Calculations on the N_O-Ag_Zn associate in wurtzite ZnO (charge +2, spin 1, about Cs symmetry, nucleus: Zn with 4 O at 1.92 to 2.11 Å, 2.89 Å from the atom with the most spin, mean of 2 alike) with DFT-HSE06 (remark: the isotropic part lacks core polarization) yield a principal ⁶⁷Zn hyperfine value (smallest in size) of 3.36 MHz, a principal ⁶⁷Zn hyperfine value (middle in size) of 3.55 MHz and a principal ⁶⁷Zn hyperfine value (largest in size) of 6.62 MHz.